Calculated properties

transition-state theory with Eckart tunneling on ωB97M-V//ωB97X-D3(BJ) gives the gas-phase protolysis Rh(EtCp)(cod) + HCl → Rh(cod)Cl + EtCpH (EtCpH: 1-ethylcyclopentadiene, cod: 1,5-cyclooctadiene) (remark: this method missed its lab check on rates) a high-pressure-limit log₁₀(reaction efficiency per collision) at 100 °C of -14.7, a high-pressure-limit log₁₀(reaction efficiency per collision) at 200 °C of -12.5, a high-pressure-limit log₁₀(reaction efficiency per collision) at 300 °C of -11.1 and a high-pressure-limit log₁₀(reaction efficiency per collision) at 400 °C of -10.0.